Calculated properties

r2SCAN on HSE06 geometries gives K_Al in wurtzite AlN (P63mc, hexagonal) (charge +1, spin 3/2, about C3v symmetry, nucleus: N with 4 Al at 1.86 to 1.90 Å, 2.77 Å from the atom with the most spin, mean of 6 alike) (remark: a state with opposed spins is lower; the ground state is unsure; in a test radical the isotropic part was over 25% off the all-electron value) an a_iso(¹⁴N) of 1.83 MHz and a nitrogen-14 anisotropic hyperfine parameter (A∥ − a)/2 of 1.01 MHz. LC-ωPBE-D3(BJ)/SMD//B3LYP-D4 predicts that the aqueous oxidation of the Si-H bond of Si(SiH3)(OH)2-H (a cluster model of silicon) by peracetic acid with HF (3 further explicit waters, etchant at 1 mol/L, its parts already together, multistep oxidation) (remark: this method missed its lab check) has a ΔG of the reactant complex vs. separated reactants (25 °C) of 13.8 kJ/mol, a ΔG_TS1 vs. isolated reactants (Si–O bond making plus 3 H transfers, T = 25 °C) of 61.8 kJ/mol, a Gibbs free energy of the intermediate (adduct) relative to the separated reactants at 25 °C of 46.0 kJ/mol, a Gibbs energy of the second transition state relative to the separated reactants, H–O forms, Si–H breaks, O–O breaks and 4 H transfers, 25 °C of 116.4 kJ/mol and a Gibbs free energy of the product complex relative to the separated reactants at 25 °C of -464.5 kJ/mol. HSE gives a nearest-neighbor La_Al–C_O pair in α-Al2O3 (charge +1, spin 1/2, about C1 symmetry, nucleus: O with 4 Al at 1.83 to 1.97 Å, 2.6 Å from the atom with the most spin) (remark: this charge is never the stable one) a smallest-magnitude principal value of the ¹⁷O hyperfine tensor of -17.1 MHz, a principal component of A(¹⁷O) with the second-largest magnitude of -17.2 MHz, a principal component of A(¹⁷O) with the largest absolute value of -38.2 MHz and a core-polarization contribution to the ¹⁷O isotropic hyperfine coupling constant of 5.30 MHz. HSE gives polar orthorhombic (Pca21) Hf0.25Zr0.75O2 with Y on 6.25% of the cation sites and compensating vacancies on 1.56% of the O sites (stress-free, one quasi-random Zr23Hf7Y2O63 cell, single domain, axis 1 the long one and 3 along the polarization as counted from fluorite) (remark: not checked against measurements) an elastic tensor component C44 of 85 GPa, an elastic tensor component C55 of 73 GPa and an elastic tensor component C66 of 110 GPa. RPBE//rev-vdW-DF2 predicts that the reaction CO* → C* + O* on Al/Co-terminated CoAl(110) precovered with 6.6 CO per nm² (0.91 nm² cell) (remark: not checked against measurements; the layer rearranges into a higher form than its reference, and a lower one may exist) has an energy change of the surface reaction, each species adsorbed on its own of 0.36 eV. RPBE on r2SCAN geometries predicts that Nb_Ti in Ti5Si3 (P63/mcm, hexagonal) (most favorable crystallographically distinct site) (remark: not checked against measurements) has a solution energy of Nb relative to bulk Nb and bulk Ti of 0.22 eV. PBEsol on HSE06 geometries predicts that a nearest-neighbor Sc_Hf–Lu_Hf pair in m-HfO2 (defect charge -1, electron spin 1/2, point symmetry ~C1) (remark: this charge is never the stable one) has a combined contribution of all hafnium atoms to the net spin magnetisation of -0.03 electrons, a combined contribution of all lutetium atoms to the net spin magnetisation of 0.01 electrons, a combined contribution of all oxygen atoms to the net spin magnetisation of 1.03 electrons and a combined contribution of all scandium atoms to the net spin magnetisation of -0.01 electrons. r²SCAN predicts that W replacing Re at the I2 fault, (0001) plane, in Re (P63/mmc, hexagonal) (remark: this method missed its lab check) has a change in fault energy per 1% of sites, estimated for a dilute random solid solution of -15.7 mJ/m².